| Formula | Symmetry | Case | Functional | Remark | Result |
|---|---|---|---|---|---|
| Ta(NH2)Br3* → Ta(NH)Br3* + H* on the N-terminated ε-TaN(10-11) surface | - | - | RPBE//rev-vdW-DF2 | this method puts whole depositions too far uphill | ΔrE for separately adsorbed species -0.89 eV |
| hydroxylated monoclinic HfO2(-111), with 2.3 terminal OH and 2.3 bridging OH per nm² | - | O atom (in C13H17HfO; bonded to C and Hf, and to Hf of the surface) of the adsorbed product of the step O-H* + Hf(MeCp)2Me(OMe) → O-Hf(MeCp)2(OMe)* + CH4, coverage 0.76 per nm² | r²SCAN ΔSCF on r²SCAN+rVV10 geometries | not checked against measurements; the product may have lower forms | core-level O 1s binding-energy shift (relative to O bonded to C and Hf in gaseous Hf(MeCp)2Me(OMe)) 0.45 eV; initial-state part of the O 1s shift (relative to O bonded to C and Hf in gaseous Hf(MeCp)2Me(OMe)) 1.50 eV; final-state (screening) part of the O 1s shift (relative to O bonded to C and Hf in gaseous Hf(MeCp)2Me(OMe)) -1.05 eV |
| clean ruthenium (0001) surface | - | reaction C2H5S* + H2 → EtSH + H* at a full inhibitor layer of ethanethiol (bound by EtSH → C2H5S* + ½ H2; 6.3 per nm²), 1.57 nm² cell, gas at 10 Pa | transition-state theory on rev-vdW-DF2//r²SCAN+rVV10 | r2SCAN+rVV10 missed its lab check on layers' densities and losses; a lower path may exist | Arrhenius activation energy for reaction from the adsorbed state (250 °C) 0.82 eV; log10 of the rate constant from the adsorbed state in s⁻¹ at 250 °C 2.0; log10 of the reverse rate constant in s⁻¹ at 250 °C 10.1; log10 of the probability of reaction per gas-surface collision at 250 °C -9.7 |
| the gas-phase dissociative electron attachment e⁻ + CClBr2I → CClBrI⁻ + Br | - | - | r²SCAN-D4//ωB97X-D3(BJ) | not checked against measurements | reaction threshold energy from thermochemistry at 0 K -0.17 eV |
| Ir | Fm-3m | in biaxial tension in (111), equal strains in the plane, free along its normal | r2SCAN | past the first instability in r2SCAN | normal stress σ along the in-plane [1-10] direction at the highest point of the stress-strain curve (σ > 0 in tension) 45.2 GPa; normal stress along the in-plane direction transverse to [1-10] at the highest stress (tensile positive, compressive negative) 45.2 GPa; shortest Ir–Ir bond length at peak stress among bonds present in the unstrained crystal 2.72 Å; max. Ir-Ir interatomic distance at max. stress (zero-strain neighbor list) 3.07 Å |
| 4H-SiC | P63mc | Ni on Si's site, 4H polytype, charge -2, spin 1, on the hexagonal site of Si, about C3v symmetry, nucleus: C with 3 Si at 1.82 to 1.83 Å and 1 Ni at 2.02 Å, 2.02 Å from the atom with the most spin, mean of 3 alike | r²SCAN on HSE06 geometries | - | site spin magnetisation (Voronoi-cell integration) 0.113 electrons |
| tetragonal (P42/nmc) Hf0.5Zr0.5O2:Gd with Gd at a cation-site fraction of 6.25% and compensating V_O at an O-site fraction of 1.56% | - | clamped to the polar phase's (001) plane at -1% biaxial strain, in its own lowest orientation, one quasi-random Hf15Zr15Gd2O63 cell | r2SCAN | not checked against measurements; the tetragonal cell is distorted, and is tetragonal only on average; 4f levels left out | computed energy gap (counting any defect levels) 4.6 eV |
| gas-phase dissociative electron attachment e⁻ + HfCl3(NHMe) → HfCl2(NHMe)⁻ + Cl | - | - | r²SCAN-D4//ωB97X-D3(BJ) | not checked against measurements | reaction threshold energy from thermochemistry at 0 K 4.61 eV |
| zinc-blende GaAs | F-43m | Sn on As's site, charge -1 | HSE06 | - | d(Sn–Ga) for the 4 closest Ga atoms 2.52 Å; k_stretch(Sn–Ga) for the 4 nearest Ga atoms 8.3 eV/Å² |
| HBr-treated TiO2 anatase (101) (bare before treatment, 7.8 HBr/nm² adsorbed) | - | 1.16 nm² cell | rev-vdW-DF2//r²SCAN+rVV10 | a rebuilt layer, which a real surface needn't reach | vacuum potential energy step change from the unmodified surface, relative to the deep-slab potential 0.80 eV |
| amorphous In-Ga-Zn oxide (In:Ga:Zn = 2:1:1) | - | O atom (bonded to 2 In and 2 Zn; 2.37 Å from the defect) at an O vacancy (charge +2; the missing O was bonded to 2 In and 1 Zn; nearest metals In at 2.2 Å, Zn at 2.4 Å, In at 2.4 Å, In at 3.1 Å and Zn at 3.2 Å) | HSE06 on r²SCAN geometries | such values missed their lab check; a learned potential made the glass | ¹⁷O quadrupole coupling C_Q (eQV_zz/h) 3.06 MHz |
| α-quartz SiO2 | - | P incorporated on the O sublattice, charge 0, spin 1/2, about C1 symmetry, nucleus: O with 2 Si at 1.61 Å, 3.13 Å from the atom with the most spin | r²SCAN on HSE06 geometries | - | eQV_zz/h at the ¹⁷O nucleus -4.87 MHz; site spin magnetisation (Voronoi-cell integration) 0.025 electrons |
| NiAl | Pm-3m | Co on Ni's site | r2SCAN | it's magnetic in only some functionals | point-defect relaxation volume from a 216-site supercell calculation 0.1 Å³; minimum interatomic distance between the defect atom and Al 2.48 Å; net atomic charge of the Co defect atom from Bader analysis -1.97 e; μ_Co of the defect atom (local, > 0 if aligned with the cell moment) 1.13 μB |
| low-density amorphous InGaZnO4 (5.53 g/cm³) | - | O atom (bonded to 2 In and 1 Ga; 3.09 Å from the defect) at an O vacancy (charge 0; the missing O was bonded to 1 In, 1 Ga and 2 Zn; nearest metals Ga at 1.6 Å, Zn at 1.8 Å, In at 2.2 Å, Zn at 2.6 Å and Ga at 3.5 Å) | r2SCAN | such values missed their lab check; a learned potential made the glass | ¹⁷O quadrupole coupling C_Q (eQV_zz/h) 3.37 MHz; η (EFG) 0.28 |
| Si3N4(0001) (β phase, NH2: 6.0 nm⁻², NH: 6.0 nm⁻²) | - | surface N atom (bonded to H and Si, and to Hf of the adsorbate; accepting an H bond from N; 0.1 Å above the adsorbate-free surface's top heavy atom) beside the adsorbed product of the step N-Hf(NMe2)3* + N2H4 → N-Hf(NMe2)2(NHNH2)* + HNMe2 (earlier: Hf(NMe2)4 binds at N-H and loses NMe2 as HNMe2), coverage 0.67 per nm² | HSE06 ΔSCF on r²SCAN+rVV10 geometries | its lab check passed, but had no case like this; the product may have lower forms | N 1s core-electron binding energy (CEBE) from the adsorbate-free substrate's vacuum level on a scale anchored to one measured line 400.34 eV; nitrogen 1s core-electron binding energy shift (ΔCEBE) from the same level in the substrate -0.10 eV |
| an isolated pair of neutral O and K atoms | - | lowest electronic state found, head-on collision, by centre-of-mass energy | scalar-relativistic r²SCAN | not checked against measurements | minimum internuclear distance at a collision energy of 1 eV 1.487 Å; minimum internuclear distance at a collision energy of 3 eV 1.385 Å; minimum internuclear distance at a collision energy of 10 eV 1.176 Å; minimum internuclear distance at a collision energy of 30 eV 0.963 Å; minimum internuclear distance at a collision energy of 100 eV 0.748 Å; minimum internuclear distance at a collision energy of 300 eV 0.559 Å |
| free-standing HfO2 slab (parent phase: monoclinic P21/c, orientation: (-111), cation layers: 6) | - | bare, doped with 1 Zr for Hf per 44 Å² cell, dopants in the middle layers | one-shot HSE06 on r²SCAN+rVV10 orbitals and geometries | not checked against measurements; the k-mesh can miss a band edge | ionisation potential referenced to the higher of the two faces' vacuum levels 7.60 eV; ionization potential (IP) at the face with the lower vacuum level 7.57 eV; higher-vacuum-level-side electron affinity 2.30 eV; E_vac − E_CBM on the side where the vacuum level is lower 2.27 eV; computed energy gap (counting any surface states) 5.3 eV |
| gas-phase dissociation SeCl(SMe)⁺ → Se(SMe) + Cl⁺ | - | - | ωB97M-V//ωB97X-D3(BJ) | not checked against measurements | ΔE_diss(0 K) 6.77 eV |
| glassy Ta3N5 | - | reaction Ta-N + H2O → Ta-OH + H-N of one molecule with one Ta-N bond, mean over 3 typical bonds | rev-vdW-DF2 on r²SCAN+rVV10 geometries | the same calculation in r2SCAN+rVV10 missed its lab check on reaction energies; a learned potential made the glass; the search is unsure in glasses with a metal; many such bonds gave no path; at some sites the attacked bond doesn't fully break | reaction energy relative to the gas-phase molecule and the pristine glass (negative = exothermic) -0.73 eV |
| aqueous-phase Sc–O bond scission by HF + H3O⁺ in the Sc2O3 model cluster ScF2(H2O)-OSc(OH)2(H2O) | - | 3 further explicit waters, etchant at 1 mol/L, its parts already together, a path on which the metal first binds the new group | ωB97M-V/SMD//B3LYP-D4 | this method missed its lab check; the metal has fewer neighbors than in many solids, so may react far more easily than its film; the metal may hold too few waters; ωB97M-V's barriers on metals are below measured ones; forms with a further bridge, which can be much lower, were left out | Gibbs free energy of activation ΔG‡ at 25 °C for the greatest climb from the reactants or any previously reached minimum 51.0 kJ mol⁻¹; common logarithm of the transition-state theory (TST) rate per bond per second with 1 molar pre-associated etchant at 25 °C 3.9 |
| HfO2/SiO2/(110) Si heterostructure | - | O vacancy (charge 0; 1.6 Å into the amorphous SiO2 from the SiO2/HfO2 interface nearest the channel's upper face; nearest its centre are Si at 1.4 Å, Si at 1.4 Å and O at 2.1 Å) in a stack | PBEsol on HSE06 geometries | atoms' shifts narrowly missed their lab check; one small model of the interface | defect-induced initial-state O 1s CLS of a single atom at 2.8 Å from the centre of the defect -0.03 eV; defect-induced initial-state O 1s CLS of a single atom at 2.9 Å from the centre of the defect 0.17 eV; defect-induced initial-state Si 2p CLS of a single atom at 3.1 Å from the centre of the defect 0.07 eV; defect-induced initial-state O 1s CLS of a single atom at 3.1 Å from the centre of the defect 0.03 eV; defect-induced initial-state Si 2p CLS of a single atom at 3.3 Å from the centre of the defect 0.05 eV; defect-induced initial-state O 1s CLS of a single atom at 3.3 Å from the centre of the defect 0.06 eV |
| gas-phase abstraction Mo(PhEt)2 + OH → Mo(cyclo[C(CHCH3)CHCHCHCHCH])(PhEt) + H2O | - | PhEt: ethylbenzene | ωB97M-V//ωB97X-D3(BJ) | this method missed its lab check on activation energies | doublet TS enthalpy relative to isolated reactants (T = 298 K) -94.2 kJ mol⁻¹ |
| Cl-covered Si(001)-2×1 | - | reaction SiH4(g) + Cl* → SiH3* + HCl(g) (exchange with a surface group; the two bonds swap partners) at a surface Si atom, 2.36 nm² cell | transition-state theory on ωB97M-V//r²SCAN+rVV10 | not checked against measurements; other bonds change too | lg(r/s⁻¹) per free surface site, gas → TS, 1 Torr, 400 °C -11.3; lg(r/s⁻¹) per free surface site, gas → TS, 1 Torr, 600 °C -8.0; lg(r/s⁻¹) per free surface site, gas → TS, 1 Torr, 800 °C -5.8; lg(r/s⁻¹) per free surface site, gas → TS, 1 Torr, 1000 °C -4.3 |
| reaction Rh(acac)3* → Rh(CH3C(O)CHC(CH2)O)(acac)2* + H* on Rh(111) precovered with 7.6 H per nm² | - | 1.57 nm² cell, acac: acetylacetonate | RPBE//rev-vdW-DF2 | the reactant is unbound in this method, so this means little | Ea from the adsorbed reactant 0.71 eV |
| the gas-phase reaction MoO2Br2 + SiH3OH → MoO(OSiH3)(OH)Br2 | - | second reactant: a molecular model of a lone silanol, in its smallest model; surface modeled: silica | PBE0-D3(BJ)//ωB97X-D3(BJ) | not checked against measurements | Δ‡H at 298 K (singlet PES, referenced to separated reactants) 55.1 kJ mol⁻¹ |
| HF adsorbed on Co(0001) | - | - | r²SCAN+rVV10//rev-vdW-DF2 | the same calculation in rev-vdW-DF2 missed its lab check | Ead (negative = bound) -0.21 eV |
| one Al atom on a substrate-free GaS single layer with an isolated S vacancy in the uppermost S plane | - | - | r²SCAN+rVV10 | not checked against measurements; a trap on the path costs more to leave; from below, a trap on the path costs more to leave | Eb(top→bottom) through the sheet, referenced to the landing site 1.68 eV; penetration barrier from below, relative to the landing site 1.44 eV |
| Al3Sc | Pm-3m, cubic | free-standing [111] NW (diameter 0.93 nm), 28 atoms per repeat, as Al21Sc7 | PBEsol on rescaled r²SCAN geometries | not checked against measurements; run without spin, though it may be magnetic | energy per atom relative to the bulk crystal at 0 K 0.801 eV atom⁻¹; surface excess energy based on nominal area at 0 K 1.75 J/m² |
| CO adsorbed on the Al/Rh termination of RhAl(110) | - | - | rev-vdW-DF2 | - | ΔE_ZPE upon adsorption 0.07 eV; net adsorbate charge (Bader partitioning of the electron density) -0.19 e; ΔWF on adsorption, 1.01 nm² per adsorbate 0.11 eV; highest harmonic vibrational frequency of the adsorbate 1995 cm-1 |
| W | Im-3m, cubic | He interstitial at the (112) coherent twin boundary | PBEsol on r²SCAN geometries | not checked against measurements; may not be converged with the cell's size | E_seg at the most favorable fault site, negative for attraction to the fault -1.123 eV |
| gaseous GaH2(SiMe3) | - | name: dihydrido(trimethylsilyl)gallium | CCSD(T)//ωB97X-D3(BJ) | not checked against measurements | vertical ionization potential 8.94 eV; AIE 8.04 eV; electron affinity at the fixed neutral geometry 0.41 eV; electron affinity E(optimized neutral) − E(optimized anion) 0.62 eV; anion vertical detachment energy 1.08 eV |
| polar orthorhombic (Pca21) ZrO2 with Si on 6.25% of the cation sites | - | (001) film at -1% biaxial strain, one quasi-random Zr30Si2O64 cell, lowest unconstrained path found for polarization reversal in 32 formula units | r²SCAN+rVV10 | - | volume per cation site (TS) 33.35 Å³; computed energy gap (at the transition state) 4.3 eV |